Compound	Symmetry	Case	Method	Remark	Result
clean Ta(110)	-	ordered monolayer of the amine C4H11N (R-NH2 → RNH2*, R = butyl)	BEEF-vdW on rev-vdW-DF2 geometries	not checked against measurements; a small difference, which magnifies errors	reaction energy ΔEr per molecule inserted into the monolayer (from 3.72 to 4.35 molecules/nm², negative if downhill) -1.3 eV; reaction energy ΔEr per molecule inserted into the monolayer (from 4.35 to 5.21 molecules/nm², negative if downhill) -0.1 eV
quartz (SiO2)	P3221	F dopant on an O site adjacent to an interstitial H atom, total magnetic moment 1 μB for q = -1 and 0 μB for q = -2	r²SCAN	it has rearranged away from the named sites; one charge is never the lowest (negative U); the pair isn't bound at some charges; one vibration describes it poorly; such barriers missed their lab check, and real ones can be far lower	classical activation energy for electron capture at charge -1, from the CC diagram 0.11 eV; Marcus barrier for electron capture in charge state -1 0.08 eV; Marcus activation energy for hole capture by the defect in charge state -2 1.71 eV
reaction step from RhCl(PF3)2* and Al(CH3)2* to Al(CH3)2Cl* and Rh(PF3)2* on the Rh(100) facet	-	-	harmonic transition-state theory on RPBE//rev-vdW-DF2	a bond is so stretched that an adsorbate may be little more than its pieces	log10 of the forward rate constant in s⁻¹ at 200 °C, per site at unit coverages 10.4; log10 of the forward rate constant in s⁻¹ at 300 °C, per site at unit coverages 10.7; log10 of the forward rate constant in s⁻¹ at 400 °C, per site at unit coverages 10.9
isolated AlN(100) slab of 8 cation planes built from the B1 (Fm-3m) phase	-	(2×2) surface cell of 32 Å², 2 H2O adsorbed per side	r2SCAN+rVV10	not checked against measurements; it may have no barrier to the lower form; only metastable	surface stress fxx (x along the 5.70 Å cell edge, tensile > 0) 0.11 N/m; surface stress f⊥ (perpendicular to the 5.70 Å cell edge, positive for tension) -3.25 N/m; unsigned shear surface stress along the cell's 5.70 Å side 0.01 N/m
Ge-I	-	C on a lattice site adjacent to P on a lattice site, total magnetic moment 0 μB for q = +1 and 1 μB for q = 0	DD-r2SCAN	a lower electronic state was found; the pair isn't bound at some charges; one vibration describes it poorly; such values missed their lab check	HR factor, q = +1, starting at the q = 0 geometry 20; ħω_eff, charge state q = +1, along the +1/0 configuration coordinate 33 meV; ħω_eff, charge state q = 0, along the +1/0 configuration coordinate 15 meV
the reaction CH3OH* → CH2OH* + H* on Ru(10-15) precovered with 8.9 O per nm²	-	1.35 nm² cell	harmonic transition-state theory on r2SCAN+rVV10//rev-vdW-DF2	the same calculation in rev-vdW-DF2 missed its lab check on clean surfaces' barriers; the layer rearranges into a higher form than its reference, and a lower one may exist; the search may have missed a lower arrangement of the layer; any barrier to entering the layer is left out	log10 of the reactive sticking coefficient at 300 °C, neglecting site blocking by the layer -3.5
a-In-Ga-O (cation ratio In:Ga = 2:1)	-	In atom (with a share of the trapped electrons; neighbours O at 2.11, 2.14, 2.29, 2.37 and 2.38 Å; nearest metal In at 2.89 Å; 1.94 Å from the defect) at an O vacancy (charge 0; the missing O was bonded to 3 In; nearest metals In at 1.6 Å, In at 1.9 Å, In at 2.3 Å, In at 3.3 Å and In at 3.5 Å)	r²SCAN	such values missed their lab check, which had only other elements; a learned potential made the glass	¹¹⁵In quadrupole coupling C_Q (eQV_zz/h) 284 MHz; quadrupolar asymmetry parameter ηQ 0.60
beta-Si3N4	P63/m	Nb dopant on a Si site, at the chemical-potential limit giving the lowest formation energy, Δμ(Nb) = -1.63 eV, Δμ(Si) = -1.6 eV (elemental references)	r2SCAN with HSE06 band edges	an unsure finite-size correction; not checked against measurements	formation energy at the VBM for charge state -3 17.17 eV
a Ge dangling bond (backed by two Ge and one O) near the interface of Al2O3 on Ge(001)	-	0.3 Å into the Ge from interface 2, the lower (001) face of Ge against Al2O3, total charge 0, reaction: Ge-H + H2O → Ge-OH + H2	HSE	one path at one site in one model; not checked against measurements	Ea,fwd 1.76 eV; activation energy for the reverse reaction, Ea,r 0.81 eV; ΔE_rxn 0.95 eV
a-In-Zn-O (cation ratio In:Zn = 1:3)	-	In atom (with a share of the trapped electrons; neighbours O at 2.03, 2.17 and 2.18 Å; nearest metal Zn at 2.51 Å; 3.35 Å from the defect) at interstitial H (charge -1; as a hydroxyl; nearest metals Zn at 2.5 Å, Zn at 2.6 Å, Zn at 2.7 Å, Zn at 2.7 Å and In at 2.9 Å)	r²SCAN	a learned potential made the glass; it may ionize in a larger cell; metals trap two of the electrons, and in HSE06 such forms are almost never as stable as charge +1; includes a lasting rearrangement of the glass	increase in s-electron count within the atomic sphere relative to the same atom without the defect 0.18
antipolar Pbca phase of HfO2 with Si and Sn substituted on 6.25% and 6.25% of the cation sites, respectively	-	zero stress, one Hf28Si2Sn2O64 special quasirandom structure (SQS)	r2SCAN+rVV10	-	cell volume normalised by the number of cation sites 32.49 Å^3
OH⁻-induced splitting of SiF3-N(CH3)2 (SiCN model cluster) at its Si–N bond under aqueous conditions	-	explicit solvation by 3 further H2O, 1 mol dm⁻³ etchant, by an associative mechanism	LC-ωPBE-D3(BJ)/SMD//B3LYP-D4	this method missed its lab check	G(INT3, adduct) − G(separated reactants) at 25 °C -75.3 kJ/mol; ΔG of the product complex vs. separated reactants (25 °C) -112.8 kJ/mol
cubic GaAs	-	interstitial Pt atom, ground-state configuration along the migration path	r²SCAN	this method missed its lab check	minimum principal component of the elastic dipole tensor for q = 0 (positive = expansive) 7.8 eV; middle principal value of the elastic dipole tensor Pij at q = 0 (positive = expands the crystal) 7.8 eV; largest principal value of the elastic dipole tensor in charge state 0 (positive for lattice expansion) 8.1 eV
clean Al(111)	-	Co atom (in C11H10Co2O5; bonded to 5 C, and to Al of the surface) of the adsorbed product of the step CCTBA → CO* + C11H10Co2O5* (CCTBA dissociates at its Co-C bond), adsorption density 0.91 nm⁻²	r2SCAN on r2SCAN+rVV10 geometries	the product may have lower forms	Bader charge on Co in the ground state 0.40 e; Bader charge on Co in the core-hole state, including the charge of the hole 0.32 e; screening electrons gained by the adsorbate with the core hole (Bader count, which overstates charge transfer) 0.79
fluorinated wurtzite ZnO(10-10) slab, 11.9 F per nm²	-	surface Zn atom (bonded to 3 O and 2 F; 1.4 Å below the adsorbate-free surface's top heavy atom) beside intact adsorbed aniline, adsorption density 0.75 nm⁻²	r2SCAN ΔSCF on r2SCAN+rVV10 geometries	its lab check passed, but had no case like this; the surface is metastable, as it has a lower form; a bond of the surface opens	Zn 2p3/2 BE shift from the substrate signal 0.16 eV; Zn 2p3/2 core-level shift excluding final-state screening, relative to the same line of the substrate -0.52 eV; Zn 2p3/2 final-state shift vs. the substrate line 0.68 eV
monolayer of WSe2	-	one impact of a neutral 50 eV Ar atom, incident along the normal, on a line that passes 1.12 Å from Se at the top and 1.16 Å from W 1.7 Å below the top, slab at 0 K, depths below the host's highest atom, negative above it	r2SCAN molecular dynamics	one trajectory, not a mean	nearest-neighbor distance of the projectile at t = 0.8 fs 3.84 Å; nearest-neighbor distance of the projectile at t = 5 fs 3.22 Å; nearest-neighbor distance of the projectile at t = 9.2 fs 2.62 Å; nearest-neighbor distance of the projectile at t = 13.5 fs 2.07 Å; nearest-neighbor distance of the projectile at t = 18.1 fs 1.64 Å; nearest-neighbor distance of the projectile at t = 20.2 fs 1.56 Å
the gas-phase ligand exchange Ni(CH2CHCH2)Cp + SiH(CH3)3 → NiHCp + Si(CH2CHCH2)(CH3)3	-	-	ωB97X-D3(BJ)	-	d(Ni–H) of the new bond in the first product 1.54 Å; Ni–H Mayer bond order in the first product (new bond) 0.97; Hirshfeld partial charge on the Ni atom of the first product 0.21 e; length of the newly formed Si–C bond in the second product 1.89 Å; Si-C Mayer BO (bond formed, product 2) 1.03; Hirshfeld partial charge q(Si) in the second product 0.39 e
zinc-blende InP	F-43m	C on P's site next to a vacancy of P, charge +1, spin 1/2, about Cs symmetry, nucleus: In with 3 P at 2.53 to 2.54 Å, with the most spin	PBEsol on HSE06 geometries	this charge is never the stable one	Voronoi spin population of the atom 0.248 electrons
reaction Co(EtCp)* → Co(cyclo[C(CHCH3)CHCHCHCH])* + H* on Co(0001)	-	-	harmonic transition-state theory on rev-vdW-DF2	this method missed its lab check on barriers; an adsorbate's ring lies on the surface, and has nearly left its metal; the barrier may be too low, as DFT didn't follow the whole path	log10 of the reverse rate coefficient in s⁻¹ per surface site at 300 °C, for unit coverages of the reacting species 6.2
nitrogen on the oxygen site near the interface of a-Al2O3 on a-InGaZnO4	-	6.5 Å deep in a-InGaZnO4, measured from interface 1	HISS	one site in one model; a metastable level in HSE06; the glass itself may hold the carrier; includes a wider rearrangement of the stack; an unsure charge correction; its depth differs with its charge; the same calculation in HSE06 missed its lab check	(+7/+6) charge transition level above the VBM of amorphous InGaZnO4 2.83 eV
gaseous AsCl2(NHtBu)	-	name: (tert-butylamino)dichloroarsine	binary-encounter-Bethe (BEB) theory on G0W0 levels//ωB97X-D3(BJ)	this method missed its lab check	maximum total electron ionization cross section σ_max 24.6 Å²
Si-site Co at the (011) twin boundary in NiSi (MnP structure type)	-	solute on the Si site 2.0 Å away from the interface plane, boundary area of 0.66 nm² per solute atom	r²SCAN	not checked against measurements	segregation energy relative to a substitutional site in bulk NiSi (negative = favorable segregation) 0.16 eV
a-GeSe	-	reaction Ge-Se + H2O → Ge-OH + H-Se of one molecule with one Ge-Se bond, at one 2.43 Å bond picked for a low transition state, with the attacked Ge bonded to 2 Se and 2 Ge, and the leaving Se to 2 Ge at an angle of 94° to the bond, with the molecule beside it, before it reacts	r2SCAN+rVV10	a learned potential made the glass	Bader effective charge of the Ge being attacked 0.52 e; Bader charge of the leaving selenium -0.51 e; Bader charge on the O atom of the molecule -1.32 e; Bader charge on the transferred H atom 0.62 e
CO adsorbed on Al/Rh-terminated RhAl(110) precovered with 5.9 Al(CH3) per nm²	-	1.01 nm² cell	r2SCAN+rVV10//rev-vdW-DF2	the same calculation in rev-vdW-DF2 missed its lab check on clean surfaces; the layer rearranges into a higher form than its reference, and a lower one may exist	adsorption energy ΔE_ads (exothermic negative) -1.22 eV; ΔΔE_ads vs. clean surface (positive = weaker binding) 0.84 eV
amorphous In-Ga oxide (In:Ga = 1:1)	-	In atom (neighbours O at 2.03, 2.08, 2.22 and 2.22 Å; H at 1.82 Å; nearest metal Ga at 2.92 Å; 1.82 Å from the defect) at an O vacancy holding one H (charge +1; as H on metal; the missing O was bonded to 3 In and 1 Ga; nearest metals In at 2.0 Å, In at 2.1 Å, Ga at 2.4 Å, In at 2.6 Å and In at 3.8 Å)	LAK on r2SCAN geometries	such values missed their lab check, which had only other elements; a learned potential made the glass	¹¹⁵In quadrupole coupling C_Q (eQV_zz/h) 203 MHz; quadrupolar asymmetry parameter ηQ 0.54
Bi at the coincidence interface of Mo(110) with Ru(0001)	-	one solute atom per 1.05 nm², matched at 15:16 surface cells, rotated by 24.7°, Ru strained by 3% and 0.9%	RPBE	not checked against measurements; an idealized interface, with no sites tried inside the Ru	minimum segregation energy over all sites, relative to a substitutional site in bulk Mo (negative if bound) -0.80 eV
the reaction cyclo[C(CH2CH3)(SiH)CHCHCHCH]* → cyclo[C(CH2CH3)(Si)CHCHCHCH]* + H* on Co/Si-terminated CoSi2(110)	-	-	harmonic transition-state theory on RPBE//rev-vdW-DF2	-	log10(kf/s⁻¹) at 200 °C 13.0; log10(kf/s⁻¹) at 300 °C 13.1; log10(kf/s⁻¹) at 400 °C 13.1; log10 of the reverse rate coefficient in s⁻¹ per surface site at 300 °C, for unit coverages of the reacting species 8.2
monoclinic ZrO2	P21/c	Ca on Zr's site, charge -1, spin 1/2, about C1 symmetry, nucleus: Ca with 7 O at 2.21 to 2.42 Å, part of the defect, 2.28 Å from the atom with the most spin	PBEsol on HSE06 geometries	this charge is never the stable one; the isotropic part lacks core polarization	A_iso(⁴³Ca) 2.08 MHz; anisotropic ⁴³Ca hyperfine constant b (A∥ = a + 2b) -0.11 MHz
the transition state for diffusion of H into the N-terminated ε-TaN(10-11) surface	-	1.2 H atoms/nm², between its most stable site on the surface and that up to 2.15 Å deep	rev-vdW-DF2	-	max. host atom displacement 0.09 Å; strain energy in the host matrix 0.13 eV
gas-phase protolysis Mo((CH3)3CN)2Cl2 + CH3OH → Mo((CH3)3CN)2(CH3O)Cl + HCl	-	-	r2SCAN-D4//ωB97X-D3(BJ)	the same calculation in ωB97M-V missed its lab check on transition metals' reaction enthalpies	enthalpy change from reactants to products at 298 K 29.7 kJ/mol
vacancy on an O site with F incorporated, near the interface of Al2O3 on 4H-SiC(0001)	-	0.8 Å inside the amorphous Al2O3 layer from interface 1, which it forms with the Si face ((0001)) of 4H-SiC	HSE	one site in one model; includes a wider rearrangement of the stack; not checked against measurements	energy gain on capture of a free F atom (positive if bound) without change of the charge state 0 4.09 eV; fluorine binding energy referenced to the isolated atom (Fermi energy at the center of the 4H-SiC bandgap, positive if favorable) 6.16 eV; F removal energy referenced to the free atom at EF = Ev + Eg of 4H-SiC (positive if bound) 4.97 eV
a-In-Zn-O (cation ratio In:Zn = 5:1)	-	O atom (of a hydroxyl; neighbours In at 2.18 Å (which has 6 O), In at 2.19 Å (5 O), In at 2.32 Å (6 O); H at 0.983 Å; 0.98 Å from the defect) at interstitial H (charge +1; as a hydroxyl; nearest metals Zn at 2.3 Å, In at 2.4 Å, In at 2.4 Å, In at 2.6 Å and In at 3.7 Å)	HSE06 ΔSCF on r2SCAN geometries	a learned potential made the glass; without the cell's charged background, about 0.2 eV higher per unit of positive charge	O 1s XPS binding energy shift vs. the mean over O atoms in the defect-free film 1.63 eV